We ran HSE on the (100) surface of BaIr2Sn2 [P4/nmm] (6.8 Å film) and found that its D(E) averaged from about 0.2 eV below to about 0.2 eV above E_F is 0.365 states/eV per atom.
When Cl_O (2-fold site) in alpha-uranium trioxide [#164] (1 of 27 replaced) is calculated with r²SCAN, the net spin magnetisation per cell is 1 μ_B and the maximum atom-resolved spin moment is 0.739 μ_B.
We ran r²SCAN on a neutral Cu vacancy (site 1 of 4) in Cu6InSi [Pmm2] (32-atom cell) and found that its average nearest-neighbor outward relaxation at the defect site is -0.019 Å and its largest displacement of a host atom is 0.077 Å.
When the (100) facet of orthorhombic TaRu [#65] (12.2-Å-thick slab) is calculated with PET-OMat-S (machine-learned potential), the surface energy per unit area is 2.75 J/m2.